DFT results

cubic ordered Ta0.25Nb0.75Ni4Al (P-43m) was studied in DFT-HSE06 (remark: doubtful: the cell and its end members may not have kept one structure), where its formation energy referenced to the F-43m phases of NbNi4Al and TaNi4Al equals -0.482 meV atom⁻¹.
tetragonal Cl3KMn (P4/mbm) was studied in DD-r2SCANH (remark: not the ground state), where its max. atomic spin moment m_s equals 4.636 μ_B. As measured, Cl3KMn (α, Pnma) has an ordered moment of 4.6 μB (for Mn).
Within rev-vdW-DF2, the (010) face of monoclinic F6LuRb3 (C2/m) (9.9 Å film) is found to have an ionization potential of 6.57 eV.
As-site P (PAs) in monoclinic AsITe (C2/m) (1 in 12) was studied in GW (G0W0@PBEsol), where its theoretical width of the largest electronic gap close to E_F equals 0.835 eV and its theoretical occupied-unoccupied gap equals 0.835 eV.
Within DFT-HSE06, the (100) face of orthorhombic CuK2S4V (Fddd) (5.3 Å film) is found to have an ionization potential of 4.23 eV.
Within DSH+SOC, Na-site Rb (RbNa) (site 1 of 2) in monoclinic BiMg2Na3O6 (C2/m) (1 in 12) (remark: doubtful) is found to have a theoretical width of the largest electronic gap close to E_F of 5.016 eV.
Within r2SCAN+D3(BJ)-ATM, the (11-20) face of hexagonal MoN2V (P-6m2) (7.0 Å film) is found to have an electron work function of 4.43 eV.
The (110) face of tetragonal Fr4HfTe4 (I-42m) (16.4 Å film) was studied in DFT-HSE06 (remark: doubtful: it includes the strain energy of another functional's geometry), where its surface energy per unit area equals 0.16 J m-2.
tetragonal ordered TiTa0.5Nb0.5Te (P4mm) was studied in rev-vdW-DF2, where its electronic density of states near the Fermi level (within about 0.4 eV) equals 0.751 states/eV per atom and its formation energy referenced to the P4/nmm phases of TiNbTe and TiTaTe equals -0.287 meV atom⁻¹.
orthorhombic EuNiSi2 (Cmcm) was studied in CHGNet 0.3.0 (machine-learned potential) (remark: not the ground state), where its atomic volume equals 17.4 A^3/atom.
The (001) face of trirutile-type NiO6Ta2 (4.5 Å film) was studied in DFT-r2SCAN, where its theoretical band gap E_g equals 0.87 eV.
Within DFT-r2SCAN, orthorhombic O4SnV (Cmmm) is found to have a Debye temperature from elastic constants of 665.0 K.
Within AM05, the (100) face of tetragonal InLaMg2Si (I4mm) (8.8 Å film) (remark: doubtful: it includes the strain energy of another functional's geometry) is found to have a surface energy per unit area of 1.14 J m-2.
cubic AgCaPt4 (F-43m) was studied in HSEsol (remark: doubtful), where its electronic density of states near the Fermi level (within about 0.4 eV) equals 0.352 states/eV per atom.
Nb-site Sn (SnNb) in high-temperature tetragonal NbO5P (1 in 4) was studied in DFT (LDA) (remark: doubtful: it includes the strain energy of another functional's geometry), where its substitution energy E_sub equals 6.67 eV.
Within DFT-PBEsol, Ti-site Ag (AgTi) in B2 RuTi (1 in 16) is found to have an electronic density of states near the Fermi level (within about 0.4 eV) of 0.363 states/eV per atom.